Computed values

| crystal | space group | system | functional | electron effective mass [m0] |
|---|---|---|---|---|
| BiRu₃Ti₂Sb | R3m | 1:1 superlattice | BLYP | 0.67 |